bilayer of PtSSe (Se-Pt-S from the bottom) on H-MoTe2 midway between AbA BaC and AbA CbA stacking, stacking listed bottom to top, anions in uppercase, layers strained to a common in-plane lattice constant
functional: DFT-LDA
remark: not checked against measurements
relative energy with respect to AbA BaC stacking: 35.12 meV per unit cell
vertical separation between the closest atomic planes of neighboring layers: 3.291 Å
dipole potential step (upper vacuum relative to lower vacuum): -823.8 mV